At the PBEsol level, Mn4Ni4BiSb3 (space group P-43m) shows a largest single-site spin moment (m_max) of 3.690 μ_B, a Hill-averaged Poisson ratio of 0.314, a longitudinal sound velocity v_l (polycrystalline) of 4.759 km/s, a speed of sound (shear waves, polycrystal) of 2.478 km/s and a Debye temperature derived from elastic moduli of 322.7 K. According to PET-MAD-S 1.6 (machine-learned potential), Zn2InN (space group P63/mmc) has an atomic volume of 14.9 Å^3/atom. At the optB88-vdW level, GePb (space group Imm2, no. 44) (remark: doubtful: it includes the strain energy of another functional's geometry) shows a formation energy per atom of 0.23 eV/atom. According to PBEsol, C₃Si₂Ti (space group P3m1, no. 156) (pressurized to 15 GPa) has a lowest ω_opt(Γ) (< 0 if imaginary) of 112.6 cm^-1.